crystal, symmetry, case, theory, remark, result
Sc3In2Te6, C2/m, -, r2SCAN+rVV10+SOC, -, electronic density of states near the Fermi level (within about 0.4 eV) 0.257 states/eV per atom
La2Pd3InGa4, "C222, no. 21", "Si_Ga defect (site 1 of 3), 1 out of 12", hybrid DFT (HSE06), -, electronic density of states near the Fermi level (within about 0.4 eV) 0.440 states/eV per atom
ScTi3, "P6_3/mmc, no. 194", "Lu_Sc defect, 1 out of 6", r2SCAN+SOC, -, electronic density of states near the Fermi level (within about 0.4 eV) 1.140 states/eV per atom
Si4C3Ge, "Pmm2, no. 25", "N_C defect (site 2 of 2), N doping level: 8.33%", LAK, "doubtful: the cells may differ in a second way, such as a distortion that only some of them made, so their differences needn't come from the stated change", electronic density of states near the Fermi level (within about 0.4 eV) 0.080 states/eV per atom
Hf4ZnN2S, P-6m2, "O substituting for N, 1 in 8", r2SCAN+rVV10, -, electronic density of states near the Fermi level (within about 0.4 eV) 0.310 states/eV per atom
V5Mn6Ga, "C2/m, no. 12", -, vdW-DF2, doubtful, electronic density of states near the Fermi level (within about 0.4 eV) 0.712 states/eV per atom; spin polarization around the Fermi energy -41.95 %; maximum atom-resolved spin moment 0.940 Bohr magnetons
CaLaSe2, P4/mmm, "neutral La vacancy, 32-atom cell", DFT (r2SCAN), -, electronic density of states near the Fermi level (within about 0.4 eV) 0.291 states/eV per atom
Ca2Pt3PdGe4, "P-4m2, no. 115", "neutral Vac_Ca defect, supercell size: 30 atoms", DFT-PBEsol, doubtful: it relaxed to a cell whose proportions differ from the given one's by over 8%, electronic density of states near the Fermi level (within about 0.4 eV) 0.486 states/eV per atom
La2Pt3PdSn2, "P3m1, no. 156", "neutral Vac_Pd defect, supercell size: 32 atoms", DFT (r2SCAN), -, electronic density of states near the Fermi level (within about 0.4 eV) 0.582 states/eV per atom
D019 Ti3In, "P6_3/mmc, no. 194", "W_Ti defect, 1 out of 18", optB88-vdW, -, electronic density of states near the Fermi level (within about 0.4 eV) 1.252 states/eV per atom
W2FeB2, "P4/mbm, no. 127", -, DFT-PBEsol, -, electronic density of states near the Fermi level (within about 0.4 eV) 0.520 states/eV per atom; spin polarization around the Fermi energy -32.72 %; maximum atom-resolved spin moment 1.506 Bohr magnetons
Ti5Sn3, P63/mcm, "Pb substituting for Sn, 1 in 12", r2SCAN+SOC, -, electronic density of states near the Fermi level (within about 0.4 eV) 0.841 states/eV per atom
SrPt3Ga4, P4/mmm, -, DFT (r2SCAN), -, electronic density of states near the Fermi level (within about 0.4 eV) 0.402 states/eV per atom
Ag2RhAu, "Cmmm, no. 65", -, hybrid DFT (HSE06), -, electronic density of states near the Fermi level (within about 0.4 eV) 0.339 states/eV per atom; spin polarization around the Fermi energy -33.39 %; maximum atom-resolved spin moment 1.324 Bohr magnetons
SrRh6Ge3Si, "P-6m2, no. 187", "neutral C_i defect, supercell size: 33 atoms", DFT-PBEsol, -, electronic density of states near the Fermi level (within about 0.4 eV) 0.384 states/eV per atom
PdPtNiTe6, "P312, no. 149", -, AM05, -, "electronic density of states near the Fermi level (within about 0.4 eV) 0.474 states/eV per atom; E_mix (ref. Pd2NiTe6 and Pt2NiTe6, both P-31m) 0.014 meV atom⁻¹"
Pd4TeSe3I8, "Cm, no. 8", -, rev-vdW-DF2, -, electronic density of states near the Fermi level (within about 0.4 eV) 0.284 states/eV per atom
ordered W0.25Mo1.75N, "Pmm2, no. 25", "neutral Vac_Mo defect (site 4 of 7), supercell size: 24 atoms", DFT-PBEsol, -, electronic density of states near the Fermi level (within about 0.4 eV) 0.558 states/eV per atom
Hf6CoIn2, "P-62m, no. 189", -, MS2, -, electronic density of states near the Fermi level (within about 0.4 eV) 1.015 states/eV per atom
Ba2Mg4InGa3, "P-4m2, no. 115", "Ge_In defect, 1 out of 4", optB88-vdW, -, electronic density of states near the Fermi level (within about 0.4 eV) 0.633 states/eV per atom
SrMg2PtIn, "I4mm, no. 107", "neutral Mg_Pt defect, supercell size: 25 atoms", r2SCAN+SOC, -, electronic density of states near the Fermi level (within about 0.4 eV) 0.519 states/eV per atom
Hf4ZrRh, "P4/mmm, no. 123", -, hybrid DFT (HSE06), -, electronic density of states near the Fermi level (within about 0.4 eV) 0.777 states/eV per atom
Ni23AsSi8, "P4/mmm, no. 123", -, hybrid DFT (HSE06), -, electronic density of states near the Fermi level (within about 0.4 eV) 0.366 states/eV per atom
LaFeSi3, "I4mm, no. 107", -, DFT (r2SCAN), -, electronic density of states near the Fermi level (within about 0.4 eV) 0.450 states/eV per atom
K3N, "P6_3/mcm, no. 193", "P_N defect, P doping level: 25%", DFT-PBEsol, -, electronic density of states near the Fermi level (within about 0.4 eV) 0.763 states/eV per atom
MgMo2O5, "Cmcm, no. 63", -, BEEF-vdW, doubtful: the cell's symmetry or starting geometry may have kept it from a lower structure, electronic density of states near the Fermi level (within about 0.4 eV) 0.484 states/eV per atom
Mg2InGa, P4/mmm, "Zn substituting for In, 12.5% Zn", v2-sregTM, -, electronic density of states near the Fermi level (within about 0.4 eV) 0.373 states/eV per atom
ZrPtPd2, "P4/mmm, no. 123", -, SCAN+rVV10, "doubtful: the average over energy may be far from the value at the Fermi level itself, and can even change the other way", electronic density of states near the Fermi level (within about 0.4 eV) 0.395 states/eV per atom
IrNi3, P4/mmm, "In substituting for Ir, 1 in 8", DFT (r2SCAN), -, electronic density of states near the Fermi level (within about 0.4 eV) 1.151 states/eV per atom; spin polarization around the Fermi energy -48.04 %; net spin magnetic moment per cell 22.54 Bohr magnetons; maximum atom-resolved spin moment 0.893 Bohr magnetons
WO2, "Fm-3m, no. 225", "Sc_W defect, 1 out of 8", hybrid DFT (HSE06), -, electronic density of states near the Fermi level (within about 0.4 eV) 0.659 states/eV per atom
GeSb2Te4, "R-3m, no. 166", "I_Te defect (next to 3 Ge and 3 Te), 1 out of 16", DFT-PBEsol, -, electronic density of states near the Fermi level (within about 0.4 eV) 0.459 states/eV per atom
La2CuGa4Al3, "C222, no. 21", "Fe_Al defect (5-fold site), 1 out of 9", DFT (r2SCAN), -, electronic density of states near the Fermi level (within about 0.4 eV) 0.309 states/eV per atom; spin polarization around the Fermi energy -11.32 %; net spin magnetic moment per cell 2.484 Bohr magnetons; maximum atom-resolved spin moment 2.532 Bohr magnetons